We ran vdW-DF3-opt1 on monoclinic BaCaPdO₄ in P2/m and found that its volume per atom is 16.6 Å³/atom. When monoclinic I$_{3}$PZn$_{3}$ in Pm, monoclinic is calculated with DFT-PBEsol, the volume per atom is 28.9 Å³/atom.